Calculated properties

hafnium vanadium oxide (HfVO4) (Cmmm, no. 65), (001)-plane biaxial strain: +1.5%; PBEsol; V/N: 11.2 Å3/atom
GeSi2 (C2/m, no. 12), uniaxial [100] strain of +3.6%, laterally clamped; optB86b-vdW; E_strained − E_unstrained: 13.89 meV/atom; σ_uniaxial (tensile > 0): 5.678 GPa
W2SSe3 (P3m1, no. 156), -0.5% [1-100] uniaxial strain; HSE06@PBE; theoretical band gap Eg: 1.22 eV
MgGeNP (P3m1, no. 156), +2% [11-20] uniaxial strain; PBE+SOC; electron effective mass m*: 0.30 m_0
elpasolite Rb2KGaF6; HSE06; theoretical band gap Eg: 8.08 eV
zinc-blende gallium bismuthide, +1.6% [001] uniaxial strain; PBEsol (remark: without LO-TO splitting); highest optical phonon frequency at Γ: 179 cm⁻¹
tantalum hafnium nitride (TaHfN2) (P4/mmm, no. 123); LDA; V/N: 10.7 Å3/atom
TaMnRuAl intermetallic (F-43m, no. 216), (001)-plane biaxial strain: -0.5%; vdW-DF-cx; DOS near EF (about ±0.2 eV): 0.852 states/eV per atom; mean carrier speed at the Fermi energy: 2.268 10⁵ m/s; spin polarization ratio near the Fermi energy: -74.80 %; highest spin magnetic moment among all atomic sites: 0.866 μB; E_strained − E_unstrained: 0.838 meV/atom; mean in-plane stress (negative in compression): -1.880 GPa